DFT results

r²SCAN run on monoclinic Mn3Ga4 in C2/m finished: shear modulus = 39 GPa, modulus of elasticity in tension = 100 GPa
r²SCAN run on tetragonal Sc3AsSe in P4/nmm finished: shear modulus = 55 GPa, modulus of elasticity in tension = 135 GPa
r²SCAN+U run on monoclinic Ni15VSi8O32 in Cm finished: shear modulus = 80 GPa, modulus of elasticity in tension = 206 GPa
r²SCAN run on β-GaS in P63/mmc finished: shear modulus = 17 GPa, modulus of elasticity in tension = 42 GPa
r²SCAN+rVV10 run on hexagonal RaPt2 in P6/mmm finished: shear modulus = 37 GPa, modulus of elasticity in tension = 96 GPa
r²SCAN+rVV10 run on tetragonal ZnIn2GeN4 in I-4 finished: shear modulus = 73 GPa, modulus of elasticity in tension = 191 GPa
r²SCAN run on tetragonal LiMgOF in P4/mmm finished: shear modulus = 78 GPa, modulus of elasticity in tension = 187 GPa
r²SCAN run on monoclinic Ca6Ga2O in P21/c finished: shear modulus = 17 GPa, modulus of elasticity in tension = 43 GPa
r²SCAN run on cubic La3Ga5O12 in Ia-3d finished: shear modulus = 76 GPa, modulus of elasticity in tension = 197 GPa
GGA-PBEsol run on monoclinic MnNb35N18 in Cm finished: shear modulus = 134 GPa, modulus of elasticity in tension = 345 GPa
r²SCAN+rVV10 run on monoclinic ordered CuTe0.5S1.5 in Cc finished: shear modulus = 23 GPa, modulus of elasticity in tension = 60 GPa
r²SCAN run on cubic Ru2TaIn in Fm-3m finished: shear modulus = 124 GPa, modulus of elasticity in tension = 319 GPa
r²SCAN run on Zn8Ge3SiO16 in P-4 finished: shear modulus = 41 GPa, modulus of elasticity in tension = 112 GPa
r²SCAN run on tetragonal W2Si in P4/nmm finished: shear modulus = 177 GPa, modulus of elasticity in tension = 439 GPa
r²SCAN run on trigonal Ga2Al4O9 in P-3c1 finished: shear modulus = 140 GPa, modulus of elasticity in tension = 354 GPa
r²SCAN run on triclinic Li7Cd5GaGe3O16 in P1 finished: shear modulus = 34 GPa, modulus of elasticity in tension = 90 GPa